Simulation summary

1. GaInZnO4 (R3m, rhombohedral), Au on the Ga site, ordered host, 1×10²⁰ defects per cm³ in charge state 0: r²SCAN + T-matrix and Boltzmann transport (remark: this method missed its lab check; the real, disordered material conducts heat much less well) average defect scattering rate of 2 THz phonons from the force-constant difference alone 11 ns⁻¹